{"formula": "Ag adatom on Cu(110)", "xc": "transition-state theory on PBEsol with r2SCAN+rVV10's prefactor", "remark": "the same calculation in r2SCAN+rVV10 missed its lab check on barriers", "surface-diffusion hop rate per path, lowest-barrier direction, 25 °C [s⁻¹]": 1.6e+07, "surface-diffusion hop rate per path, lowest-barrier direction, 100 °C [s⁻¹]": 1.6e+08, "surface-diffusion hop rate per path, lowest-barrier direction, 250 °C [s⁻¹]": 2.3e+09, "surface-diffusion hop rate per path, lowest-barrier direction, 400 °C [s⁻¹]": 1e+10}
{"formula": "isolated Ru adatom on monolayer WS2 under 3% biaxial tensile strain", "xc": "transition-state theory on HSE06//r2SCAN+rVV10 with r2SCAN+rVV10's prefactor", "remark": "the same calculation in r2SCAN+rVV10 missed its lab check on barriers", "surface-diffusion hop rate per path, lowest-barrier direction, 25 °C [s⁻¹]": 0.00019, "surface-diffusion hop rate per path, lowest-barrier direction, 100 °C [s⁻¹]": 0.39, "surface-diffusion hop rate per path, lowest-barrier direction, 250 °C [s⁻¹]": 2400, "surface-diffusion hop rate per path, lowest-barrier direction, 400 °C [s⁻¹]": 300000}